Simulation summary

orthorhombic PtI₂ in Pnma, no. 62 was studied in r2SCAN+rVV10, where its magnetization M equals 0.00 μB per atom.

Within HSE, cubic Ba₂PtTiO₆ in Fm3̄m, no. 225 is found to have a magnetization M of 0.00 μB per atom.